Simulation summary

Task: estimate the N12 result for SbTe<sub>3</sub> in P4/mmm, No. 123.
Answer: frequency of the lowest Γ-point optical mode (negative values denote imaginary frequencies) 10.62 cm⁻¹

Q: What does vdW-DF-cx give for ordered Mg<sub>0.75</sub>Hg<sub>0.25</sub>S in P-43m, No. 215?
A: The frequency of the lowest Γ-point optical mode (negative values denote imaginary frequencies) is 56.44 cm⁻¹.

Task: estimate the PET-OMAD-S (machine-learned potential) result for Ca<sub>2</sub>Ti<sub>2</sub>SnSiO<sub>10</sub> in C2, No. 5 ((010) plane strained biaxially by +2.25%, remaining dimensions unchanged).
Answer: frequency of the lowest Γ-point optical mode (negative values denote imaginary frequencies) -208.4 cm⁻¹

Q: What does GGA-PBEsol give for the Fe-Ga compound Fe<sub>3</sub>Ga in Immm, No. 71 (ε_[010] = +1%, uniaxial)?
A: The frequency of the lowest Γ-point optical mode (negative values denote imaginary frequencies) is 131.7 cm⁻¹.